According to r²SCAN with independent particles and r²SCAN's gap, KGeSiH (P-3m1, no. 164) has an ion-clamped dielectric constant within the independent-particle approximation (IPA) of 8.30 and a spread of the absorption onset energy E_onset between polarisations of 0.40 eV.
According to DFT-r2SCAN, CuAu5 (P4/mmm) has a ρ_calc of 17.47 g/cm3, an E_hull (compound itself excluded from the hull) of 2 meV/atom and a Fermi-level density of states of 0.27 per eV per atom.
According to the Bethe-Salpeter equation (on r²SCAN's bands), Ba2CaO2I2 (I4/mmm, no. 139) has a Bethe-Salpeter binding energy E_b of the first singlet exciton of 0.449 eV, a first bright exciton energy above S_1 of 374 meV and a ΔE_ST of 11.6 meV.
At the DFT-r2SCAN level, Cd2(HCO2)3(OH) (P1, no. 1) shows an E_f of -1.05 eV per atom.